orthorhombic HfTaNbC3 (Imm2, orthorhombic) | r²SCAN+SOC (remark: doubtful: it includes the strain energy of another functional's geometry) | energy of formation -0.9 eV per atom
NbWGe2Si2 (Cm) | PET-OMAD-S (machine-learned potential) | energy of formation -0.3 eV per atom
monoclinic HfTi2 (C2/m, monoclinic) | MACE-MPA-0 (machine-learned potential) | energy of formation 0.0 eV per atom
tetragonal ordered Sr0.5Ca0.5Au2O4 (I-4, tetragonal) | WC (remark: doubtful: it includes the strain energy of another functional's geometry) | energy of formation -1.2 eV per atom
trigonal YScAlN3 (P3m1, trigonal) | PBE (remark: doubtful: it includes the strain energy of another functional's geometry) | energy of formation -1.7 eV per atom
monoclinic Ta2NbVO10 (Pm, monoclinic) | r2SCAN (remark: doubtful: it includes the strain energy of another functional's geometry) | energy of formation -2.8 eV per atom
Ta3Cu (Pm-3m) | PW91 (remark: doubtful: it includes the strain energy of another functional's geometry) | energy of formation 0.2 eV per atom
monoclinic ZnWO4 (C2/c, monoclinic), 2D slab, 1L | r²SCAN+rVV10 | energy of formation -2.1 eV per atom
Hf4PtS8TeSe, 2D slab | PBE | energy of formation -1.2 eV per atom
trigonal Ta2Nb3Mo (P-3m1, trigonal) | PET-OMat-S (machine-learned potential) | energy of formation 0.0 eV per atom
monoclinic Cd2Hg3ZnSe6 (Cm, monoclinic) | PBE+D3(BJ) | energy of formation -0.4 eV per atom
tetragonal AuSn2 (I4/mmm, tetragonal) | LDA | energy of formation -0.1 eV per atom [expt.: AuSn2 (Pbca): formation enthalpy = -10.14 kcal/mol (298.15 K)]
monoclinic ordered Hf0.5Ti0.5S0.5Se1.5 (C2/m, monoclinic) | r²SCAN+D3(BJ) | energy of formation -1.5 eV per atom
InGaPSb (P3m1) | MACE-MPA-0 (machine-learned potential) | energy of formation -0.2 eV per atom
Mg2Zn2SiGeS8 (C2/m) | LDA (remark: doubtful: it includes the strain energy of another functional's geometry) | energy of formation -0.8 eV per atom
monoclinic In2AlAs3 (Pm, monoclinic) | PBE+D3 (remark: doubtful: it includes the strain energy of another functional's geometry) | energy of formation -0.3 eV per atom